Q: What does DFT-PBEsol give for Co in P63/mmc (uniaxial strain ⊥ (0001), zero transverse strain) (remark: past the first instability in PBEsol)?
A: The distance between the Co-Co neighbours that the load stretches most (at 12% tensile strain) is 2.637 Å, the distance between the Co-Co neighbours that the load stretches most (at 15% tensile strain) is 2.687 Å, the distance between the Co-Co neighbours that the load stretches most (at 18% tensile strain) is 2.738 Å, the distance between the Co-Co neighbours that the load stretches most (at 21% tensile strain) is 2.789 Å, the distance between the Co-Co neighbours that the load stretches most (at 24% tensile strain) is 2.840 Å and the distance between the Co-Co neighbours that the load stretches most (at 27% tensile strain) is 2.892 Å.

Task: estimate the DFT-PBEsol result for diffusion of Ta-site Re via Ta vacancies in theta-TaN (path: the lowest for long-range travel within one plane) (remark: a rival form or path lies close; not checked against measurements).
Answer: migration barrier at a hydrostatic volume change of -1.5% 3.901 eV, migration barrier at a hydrostatic volume change of +1.5% 3.521 eV, migration barrier at -2% biaxial strain in the (001) plane 4.156 eV, migration barrier at +2% biaxial strain in the (001) plane 3.191 eV, migration barrier at -1% strain under uniaxial stress along [100] in the most favourable orientation 3.723 eV and migration barrier at +1% strain under uniaxial stress along [100] in the most favourable orientation 3.582 eV

Task: estimate the hybrid DFT (HSE06) result for a phosphorus vacancy near the interface of HfO2 with the In-terminated (001) surface of InP (4.9 Å into the InP from interface 2, the lower cation-terminated (001) face of InP against HfO2, at a site bonded to 4 In) (remark: one site in one model).
Answer: net spin moment (charge state +1) 0.00 μB and shortest distance across the vacancy, In-In (charge state +1) 3.15 Å

Task: estimate the RPBE result for a single Sn adatom on the bare Ti termination of TiN(111) (remark: the same calculation in r2SCAN+rVV10 missed its lab check on barriers; the program warned about an electronic state; the slab's magnetism may be an artefact).
Answer: hopping diffusion barrier in the easiest direction 0.104 eV

Task: estimate the LC-ωPBE-D3(BJ)/SMD//B3LYP-D4 result for the SiH(SiH3)(OH)-SiH3 + ClO⁻ reaction in water (Si–Si bond oxidation, silicon cluster model) (3 further explicit waters, etchant at 1 mol/L, a second alternative to the lowest path found, multistep oxidation) (remark: this method missed its lab check; only the oxidant's O transfer was searched, and its Cl transfer may be much faster).
Answer: Gibbs energy barrier at 25 °C (largest rise from the reactants or any minimum reached first) 70.7 kJ/mol

Task: estimate the r2SCAN+rVV10 result for the band of the C-C stretch of CH bonded to two C and Co (the lower in wavenumber of 2 such; one mode per cell) at the reacting site after the step CoCp(CO)2 → Co(C5H5)(CO)* + CO* on bare Ru(0001) (1.0 nm² cell) (remark: the product may have lower forms).
Answer: mean length of the stretching bonds 1.426 Å and Cartesian force constant between the bond's two atoms (along the bond) 27.7 eV/Å²

Q: What does DFT (r2SCAN) give for an O atom (bonded to 1 In and 3 Zn; 3.38 Å from the defect) at an O vacancy holding one H (charge -1; as H on metal; the missing O was bonded to 1 In, 1 Ga and 1 Zn; nearest metals Zn at 1.7 Å, Ga at 1.7 Å, In at 2.3 Å, In at 2.8 Å and Zn at 3.2 Å) in amorphous 2:1:3 indium-gallium-zinc oxide (remark: not checked against measurements; a learned potential made the glass; it may ionize in a larger cell; metals trap two of the electrons, and in HSE06 such forms are almost never as stable as charge +1; without the cell's charged background, about 0.2 eV higher per unit of positive charge; with the core hole its sign may differ)?
A: The initial-state O 1s binding-energy shift (relative to its element's mean in the defect-free film) is -0.05 eV and the initial-state O 1s binding-energy shift (relative to the same atom without the defect) is -0.22 eV.

Q: What does hybrid DFT (HSE06) give for an O vacancy with added NH near the a-HfO2/a-SiO2 interface (1.2 Å deep in a-HfO2, measured from interface 1) (remark: one site in one model; a metastable level; the passivant doesn't stay bonded at the defect; includes a wider rearrangement of the stack; its depth differs with its charge; this method missed its lab check)?
A: The transition level above valence band of amorphous HfO2 (+2/+1) is 2.53 eV.

Q: What does PBEsol ΔSCF on r2SCAN+rVV10 geometries give for a C atom (bonded to 3 H and In; 1.3 Å above the adsorbate-free surface's top heavy atom) of intact adsorbed InMe3 on hydroxyl-covered monoclinic ZrO2(-111) with a bridging OH density of 4.5 × 10¹⁴ cm⁻² (areal coverage of 0.75 per square nanometer) (remark: not checked against measurements; a bond of the surface opens)?
A: The core-level C 1s binding-energy shift (relative to C bonded to 3 H and In in gaseous InMe3) is -1.34 eV.

Task: estimate the r2SCAN+rVV10 + transition-state theory with a kT/h prefactor result for a regular Si-O bond near the interface of nitrided SiO2 on Si0.75Ge0.25(110) strained to Si (0.0 Å into the amorphous SiO2 from interface 1, total charge 0, reaction: among the atoms of Si-O + H2, a step that breaks H-H and forms Si-H and O-H) (remark: one path at one site in one model; a more direct path may be much lower; not checked against measurements).
Answer: log10 of the zero-point-corrected forward rate per second (at 125 °C) -9.3, log10 of the zero-point-corrected forward rate per second (at 400 °C) 0.0, log10 of the zero-point-corrected reverse rate per second (at 125 °C) 7.7 and log10 of the zero-point-corrected reverse rate per second (at 400 °C) 10.1

Q: What does LAK on r2SCAN geometries give for a Ga atom (bonded to 4 O; 3.36 Å from the defect) at an O vacancy (charge +2; the missing O was bonded to 3 In; nearest metals In at 2.0 Å, In at 2.3 Å, In at 2.4 Å, Ga at 3.1 Å and Ga at 3.4 Å) in amorphous 3:2:1 indium-gallium-zinc oxide (remark: such values missed their lab check; a learned potential made the glass; the sign means little, as η is near 1)?
A: The quadrupole coupling C_Q of ⁷¹Ga is 9.4 MHz.

Task: estimate the DFT (r2SCAN) result for an O atom (bonded to 1 Ga and 3 Zn; 2.69 Å from the defect) at an O vacancy (charge +2; the missing O was bonded to 1 Ga and 2 Zn; nearest metals Ga at 2.4 Å, Zn at 2.7 Å, Zn at 2.7 Å, Zn at 2.7 Å and Zn at 2.8 Å) in amorphous gallium-zinc oxide (1:5 Ga:Zn) (remark: such values missed their lab check; a learned potential made the glass).
Answer: quadrupole coupling C_Q of ¹⁷O -2.46 MHz and field-gradient asymmetry η 0.24

Task: estimate the r2SCAN ΔSCF on r2SCAN+rVV10 geometries result for an O atom (in C3H9O4Si; bonded to O and Si) of the adsorbed product of the step O-SiHMe(OEt)* + O3 → O-SiH(OEt)(OOOMe)* (earlier: SiHMe(OEt)2 binds at O-H and loses OEt as EtOH) on α-cristobalite SiO2(101) with 4.9 Q³ silanols/nm² (areal coverage of 0.61 per square nanometer) (remark: its lab check passed, but had no case like this; the product may have lower forms; less sure, as electrons probably drifted into a level that the hole pulls down).
Answer: core-level O 1s binding energy (from the vacuum level of the adsorbate-free surface, calibrated to one measured line) 538.34 eV, core-level O 1s binding-energy shift (relative to the substrate's own line) 0.37 eV and final-state (screening) part of the O 1s shift (relative to the substrate's own line) -0.61 eV

Q: What does ωB97X-D3(BJ) give for the homogeneous gas-phase protolytic reaction between NbCl5 and PH3 producing Nb(PH2)Cl4 and HCl?
A: The reaction entropy at 298 K and 1 bar is 4.6 J/(mol K) and the zero-point contribution to the reaction enthalpy is -0.7 kJ/mol.

Task: estimate the ωB97X-D3(BJ) result for the gas-phase oxidative addition TaHCp2 + NH3 → TaH2(NH2)Cp2.
Answer: activation entropy at 298 K and 1 bar (from separated reactants, triplet path) -139.2 J/(mol K) and zero-point contribution to the activation enthalpy (from separated reactants, triplet path) -6.3 kJ/mol

Q: What does LC-ωPBE-D3(BJ)/SMD//B3LYP-D4 give for silicon–bromine bond cleavage by HF in aqueous media on a halogen-etched silicon surface modeled as a Si(SiH3)3–Br cluster (plus 4 explicit H2O, etchant conc. 1 M, proceeding associatively) (remark: this method missed its lab check)?
A: The Gibbs energy of the reactant complex relative to the separated reactants (25 °C) is 32.6 kJ/mol, the Gibbs energy of the intermediate relative to the separated reactants (adduct, 25 °C) is 3.0 kJ/mol and the Gibbs energy of the product complex relative to the separated reactants (25 °C) is -17.5 kJ/mol.

Q: What does DFT (r2SCAN) give for the V_N–O complex in Ta5N6 in P63/mcm (O coordination: 5 Ta + 1 N) (remark: the real crystal is probably full of vacancies, unlike this ideal one; rough, from a coarse k-mesh)?
A: The relaxation volume is 1.2 Å³.

Q: What does harmonic transition-state theory on optB88-vdW//rev-vdW-DF2 give for the reaction MoP(PF3)* → Mo(PF3)* + P* on Mo/N-terminated β-Mo2N(001) (remark: the same calculation in rev-vdW-DF2 missed its lab check on barriers; the saddle has no imaginary mode on a rigid slab; the barrier may be too low, as DFT didn't follow the whole path)?
A: The log10 of the forward rate constant in s⁻¹ (200 °C) is 3.4, the log10 of the forward rate constant in s⁻¹ (300 °C) is 5.1, the log10 of the forward rate constant in s⁻¹ (400 °C) is 6.2 and the log10 of the backward rate constant in s⁻¹ (300 °C, per site at unit coverages) is 5.4.

Q: What does rev-vdW-DF2 give for Ge substituting for one Ti atom in the outermost layer of the Si/Ti-terminated C54-TiSi2(131) surface (axes chosen so that a < b < c) (remark: this method missed its lab check on pure metals)?
A: The substitution energy (Ge taken from solid Ge, Ti returned to solid Ti) is 1.14 eV and the segregation energy (from the like site 4.6 Å deep, negative if this site is favored) is -2.79 eV.

Task: estimate the hybrid DFT (HSE06) result for vanadium replacing B in cubic BAs (lowest-energy configuration for each charge state) (remark: a charge isn't stable at this strain; not checked against measurements).
Answer: transition level above the valence band top at +2% biaxial strain in the (001) plane in the most favourable orientation (0/-1) 1.523 eV

Q: What does DFT (r2SCAN) give for an excess fluorine atom in a-Ta75Si25 (in one cell, at the highest saddle of the easiest endless path, with nearby atoms Ta 2.14, Ta 2.17, Ta 2.29, Ta 2.31 Å away) (remark: a learned potential made the glass)?
A: The Bader charge of F is -0.86 e, the rough partial volume of F is 8.7 Å³ and the largest displacement of a host atom (one of Si) is 0.54 Å.

Task: estimate the LAK ΔSCF on r2SCAN geometries result for a metal with a share of the trapped electrons at an O vacancy (charge 0) in amorphous indium-zinc oxide (1:1 In:Zn) (remark: not checked against measurements; a learned potential made the glass; some sites may ionize in a larger cell; some sites aren't minima in HSE06; some sites include a lasting rearrangement of the glass).
Answer: core-level In 3d binding-energy shift (relative to its element's mean in the defect-free film, mean over the 6 sites where it's bonded to 5 O) -0.28 eV

Task: estimate the DFT (r2SCAN) result for the point defect Ir_Ga in wurtzite GaN in P63mc (lowest-energy configuration for each charge state) (remark: not checked against measurements).
Answer: transition level above valence band (+2/+1) 0.97 eV, pressure coefficient of the transition level's height above the valence band (+2/+1) -7 meV/GPa and pressure coefficient of the transition level's depth below the conduction band (+2/+1) 43 meV/GPa

Q: What does r2SCAN + T-matrix and Boltzmann transport give for the point defect La_B in BN in F-43m (1E20 defects/cc, defect charge +2, free-carrier scattering off) (remark: this method missed its lab check on dopants that give free carriers)?
A: The mean phonon-defect scattering rate from the mass change alone (3 THz) is 4.1 ns⁻¹, the mean phonon-defect scattering rate from the mass change alone (4 THz) is 24 ns⁻¹, the mean phonon-defect scattering rate from the mass change alone (6 THz) is 1000 ns⁻¹, the mean phonon-defect scattering rate from the mass change alone (8 THz) is 180 ns⁻¹, the mean phonon-defect scattering rate from the mass change alone (12 THz) is 61 ns⁻¹ and the mean phonon-defect scattering rate from the mass change alone (16 THz) is 56 ns⁻¹.

Q: What does DFT (r2SCAN) give for an In atom (bonded to 5 O; 2.85 Å from the defect) at interstitial H (charge -1; as a hydroxyl; nearest metals In at 2.6 Å, Zn at 2.8 Å, In at 2.8 Å, In at 2.9 Å and In at 3.0 Å) in amorphous 3:1:1 indium-gallium-zinc oxide (remark: not checked against measurements; a learned potential made the glass; it may ionize in a larger cell; metals trap two of the electrons, and in HSE06 such forms are almost never as stable as charge +1; includes a lasting rearrangement of the glass; without the cell's charged background, about 0.2 eV higher per unit of positive charge; with the core hole its sign may differ)?
A: The initial-state In 1s binding-energy shift (relative to its element's mean in the defect-free film) is -0.29 eV and the initial-state In 1s binding-energy shift (relative to the same atom without the defect) is 0.15 eV.

Task: estimate the r2SCAN+rVV10 result for the band of the antisymmetric C-H stretch of CH3 bonded to Si (6 modes per cell) at the reacting site after the step SiMe3(NMe2) → SiMe3* + NMe2* on bare GaAs(110) (1.4 nm² cell) (remark: not checked against measurements; the product may have lower forms).
Answer: infrared intensity (per cell, field normal to the surface) 13 km/mol

Task: estimate the r2SCAN+rVV10 on rescaled rev-vdW-DF2 geometries result for a single F-for-Al substitution in the terminating Al plane of NiAl(100) (remark: the same calculation in rev-vdW-DF2 missed its lab check on pure metals; metastable, as the impurity lies over 1 eV lower away from the site).
Answer: segregation energy (from the like site 5.7 Å deep, negative if this site is favored) -2.03 eV

Task: estimate the DD-PBE0 on HSE06 geometries result for the point defect Sc_Hf in HfZrO4 in Pc (polar orthorhombic phase, Hf and Zr in alternate (001) planes, charge 0, spin 1/2, about C1 symmetry, nucleus: O with 1 Sc at 2.16 Å, 1 Hf at 2.25 Å and 1 Zr at 2.27 Å, with the most spin) (remark: a lower, rearranged state exists).
Answer: isotropic ¹⁷O hyperfine coupling a -42.6 MHz, axial ¹⁷O hyperfine coupling b (A∥ = a + 2b) -119 MHz, quadrupole coupling eQVzz/h of ¹⁷O -13.6 MHz and net spin on the atom (in its Voronoi cell) 0.794 electrons

Q: What does optB88-vdW//rev-vdW-DF2 give for NO adsorbed on Mo(110) precovered with 1.1 PhMe per nm² (supercell area of 1.75 nm²) (remark: the same calculation in rev-vdW-DF2 missed its lab check on clean surfaces)?
A: The adsorption energy (negative if bound) is -3.85 eV.

Task: estimate the DFT (r2SCAN) result for a Zn atom (bonded to 5 O; 3.01 Å from the defect) at interstitial H (charge +1; as a hydroxyl; nearest metals Zn at 2.4 Å, Ga at 2.5 Å, In at 2.7 Å, Zn at 2.8 Å and Zn at 2.9 Å) in amorphous In-Ga-Zn oxide (In:Ga:Zn = 1:2:1) (remark: not checked against measurements; a learned potential made the glass; without the cell's charged background, about 0.2 eV higher per unit of positive charge; with the core hole its sign may differ).
Answer: initial-state Zn 1s binding-energy shift (relative to its element's mean in the defect-free film) 0.53 eV and initial-state Zn 1s binding-energy shift (relative to the same atom without the defect) 0.11 eV

Task: estimate the r2SCAN on r2SCAN+rVV10 geometries result for a surface O atom (bonded to H and 2 Zn; 0.2 Å above the adsorbate-free surface's top heavy atom) beside intact adsorbed EtSH on hydroxylated wurtzite ZnO(0001), with 5.6 bridging OH per nm² (coverage 0.92 per nm²) (remark: the slab has an unscreened polarization field; at best metastable, as a reacted form is lower; a bond of the surface opens).
Answer: Bader charge of O (ground state) -1.27 e and Bader charge of O (with the core hole, counting its charge) -0.81 e

Task: estimate the PBEsol ΔSCF on r2SCAN+rVV10 geometries result for a Si atom (in H5Si2; bonded to 2 H and Si, and to O of the surface) of reacted Si2H6 (split into H5Si2 (on Hf and O) and H (on Hf)) on pristine (001) facet of m-HfO2 (areal coverage of 0.95 per square nanometer) (remark: not checked against measurements; the surface is metastable, as it has a lower form; other products may be lower).
Answer: core-level Si 2p3/2 binding-energy shift (relative to Si bonded to 3 H and Si in gaseous Si2H6) 0.36 eV